amorphous-phase InGaZnO₄, In atom (bonded to 6 O; 3.35 Å from the defect) at an O vacancy holding one H (charge -1; as H on metal; the missing O was bonded to 2 Ga and 1 Zn; nearest metals Ga at 1.9 Å, Zn at 2.5 Å, Ga at 2.9 Å, Ga at 3.1 Å and In at 3.6 Å) by HSE06 on r²SCAN geometries (remark: such values missed their lab check, which had only other elements; a learned potential made the glass; metals trap two of the electrons, and in HSE06 such forms are almost never as stable as charge +1; includes a lasting rearrangement of the glass) → ¹¹⁵In NQCC (C_Q) 222 MHz
gas-phase electron-impact dissociative ionization FeOBr + e⁻ → O⁺ + FeBr + 2e⁻ by ωB97M-V//ωB97X-D3(BJ) (remark: not checked against measurements; a ground state's spin is unsure) → thermochemical threshold Eth(0 K) 18.25 eV
a-InZnO (In:Zn = 1:1), O atom (bonded to 2 In and 2 Zn; 3.50 Å from the defect) at an O vacancy (charge 0; the missing O was bonded to 2 In and 1 Zn; nearest metals In at 1.7 Å, Zn at 2.0 Å, In at 2.2 Å, In at 3.1 Å and Zn at 3.8 Å) by r2SCAN (remark: such values missed their lab check; a learned potential made the glass; the sign means little, as η is near 1) → oxygen-17 quadrupolar coupling C_Q 1.63 MHz, electric-field-gradient (EFG) asymmetry η 0.92
aqueous cleavage of the Si-O bond of Si(SiH3)3-OH (a cluster model of silicon) by HF with H3O⁺, 3 further explicit waters, etchant at 1 mol/L, its parts already together, direct path with no adduct by PBE0-D3(BJ)/SMD//B3LYP-D4 (remark: this method missed its lab check; the change with temperature is unreliable) → log10 of the per-bond transition state theory rate in s⁻¹ at 80 °C with 1 M preformed etchant complex 3.4